Calculated properties

formula, symmetry, case, theory, remark, result
ScAgGe, P-6m2, "(11-20) surface, 4.3 Å film", optPBE-vdW, -, WF 4.36 eV
Mg4MnNi7, "C2221, No. 20", intermediate defect pair, DFT-LDA, doubtful: it includes the strain energy of another functional's geometry, E(pair) − E(isolated defects) 0.099 eV
CoNi2Cu, P4/mmm, "(110) surface, 3.5 Å film", r²SCAN, -, magnetic moment per atom 0.85 Bohr magnetons per atom
CsKCdPb, Ama2, "Ba substituting for K, 25% Ba", DFT-LDA, doubtful, total magnetic moment per cell 0.000 μB; maximum atom-resolved spin moment 0.000 μB
LaOH, "R-3m, No. 166", "neutral vacant La site, 24-atom host supercell, chemical potentials taken from the elemental phases", r²SCAN, -, defect formation enthalpy ΔHf 11.70 eV
Zr5In3 (110), "Fmmm, No. 69", d_slab = 5.1 Å, r²SCAN, -, WF 4.15 eV
AgZn4 (001), "I4/mmm, No. 139", d_slab = 9.6 Å, r²SCAN, -, avg. NN distance rNN 2.674 Å; film thickness (nucleus to nucleus) 7.592 Å; minimum interatomic distance 2.652 Å
Sc2ZrN2, "R-3m, No. 166", "Hf-for-Sc substitution, 1 in every 14 substituted", MS-PBEl, -, average DOS within approximately ±0.4 eV of the Fermi level 0.512 states/eV per atom
Mg3Cd2Zn3Se8, Pm, "Cl substituting for Se (site 7 of 8), 1 in 16", r²SCAN, -, lattice parameter along the a axis 7.252 Å; unit-cell parameter b 4.168 Å; unit-cell parameter c 13.87 Å; mean dopant-site bond length (CN = 4) 2.684 Å; relative change in mean atomic volume 1.074 %
ScTlGeCl6, -, "(11-20) film, about 10 Å thick (on the ordered crystal's own axes), with F for the outermost Cl", GGA-PBEsol, -, computed Eg 3.01 eV
Li4Hf3TiRh4Pb4, P-43m, -, HSE, -, median photon energy of the optical transitions 3.693 eV; excess enthalpy over a mechanical mixture of F-43m LiHfRhPb and F-43m LiTiRhPb 1.970 meV per atom
CsAsH2 (010), "Cm, No. 8", d_slab = 11.9 Å, r²SCAN, -, surface formation energy 0.17 J/m^2
BaPtZn, P63/mmc, -, OFR2, doubtful: it includes the strain energy of another functional's geometry, formation energy from the elements -0.68 eV/atom
HfMoGe (100), "Pnma, No. 62", d_slab = 13.9 Å, GGA-PBEsol, -, WF 3.39 eV
ordered In0.75Ga0.25Te0.75Se0.125S0.125, "P1, No. 1", -, GGA-PBEsol, -, avg. distance from S to its 6 NNs 2.816 Å
InAl2PAs2, "C2/m, No. 12", -, GGA-PBEsol, -, V/N 18.8 Å3/atom
TiV2MoO10, "P4, No. 75", "neutral vacant O site (next to 1 Mo), simulation box of 28 atoms", TM, "doubtful: differences from other cells or methods may come from unequal k-meshes, smearings or other settings", maximum atom-resolved spin moment 1.227 μB
ordered Sn0.375Si0.125Ge0.5, "Amm2, No. 38", "neutral Ge-on-Si antisite, 32-atom host supercell, chemical potentials taken from the elemental phases", GGA-PBEsol, -, defect formation enthalpy ΔHf -0.21 eV
MgH2OCl2 (001), "Pnma, No. 62", d_slab = 5.6 Å, HSE, -, computed Eg^dir 5.351 eV
Ba2Al2P2O, I4/mmm, -, r²SCAN-L, -, V/N 23.8 Å3/atom
Ru4Ni, Immm, "(001) surface, 19.6 Å film", HISS, -, average DOS within approximately ±0.2 eV of the Fermi level 0.564 states/eV per atom
ordered Hf4In0.5Ga0.5C2Te, "Imm2, No. 44", -, r²SCAN, -, V/N 17.2 Å3/atom
WMo2STe4Se, "Cm, No. 8", -, r²SCAN+rVV10, -, hole effective mass (harmonic mean over directions) 1.269 m_e; excess enthalpy over a mechanical mixture of Cm WMo2SSe5 and Cm WMo2STe5 7.231 meV per atom
BaMoO4, C2/c, "Ge substituting for Mo, 1 in 4", DFT-LDA, -, total magnetic moment per cell 2 μB; maximum atom-resolved spin moment 0.569 μB